r²SCAN+U run on CaMo2O(PO4)2 (Pnma) finished: closest P–O contact distance = 1.50 angstrom, closest Mo–O contact distance = 2.02 angstrom, closest Ca–O contact distance = 2.39 angstrom
r²SCAN+rVV10 run on C10H17NO5S (P-1) finished: closest H–N contact distance = 1.03 angstrom, closest C–H contact distance = 1.08 angstrom, closest C–O contact distance = 1.22 angstrom, closest O–S contact distance = 1.43 angstrom, C–C nearest-neighbor distance = 1.49 angstrom
r2SCAN meta-GGA run on Ta₂Ru₃Zn (P4/mmm) finished: closest Ta–Ru contact distance = 2.62 angstrom, closest Ru–Zn contact distance = 2.69 angstrom
r²SCAN+U run on Ra3Bi2FeO9 (P-3m1) finished: closest Fe–O contact distance = 2.05 angstrom, closest Bi–O contact distance = 2.16 angstrom, closest Ra–O contact distance = 2.99 angstrom
r²SCAN+U run on Ca3V10O25 (P1) finished: closest V–O contact distance = 1.61 angstrom, closest Ca–O contact distance = 2.21 angstrom
r2SCAN meta-GGA run on Na5HgF8 (I-4) finished: closest Hg–F contact distance = 2.13 angstrom, closest Na–F contact distance = 2.24 angstrom
r2SCAN meta-GGA run on Rh₅Pt₄Zn (Pmmm) finished: Rh–Rh nearest-neighbor distance = 2.63 angstrom, closest Pt–Zn contact distance = 2.67 angstrom, closest Rh–Pt contact distance = 2.71 angstrom
r²SCAN+rVV10 run on Cs3Ag2ScCl8 (P-3m1) finished: closest Ag–Cl contact distance = 2.38 angstrom, closest Sc–Cl contact distance = 2.48 angstrom, closest Cs–Cl contact distance = 3.21 angstrom